## Ca₄MgIn₃ (R-3m, #166), Ag_Mg defect, 1 in 4
r²SCAN results
energy of substitution: -0.19 eV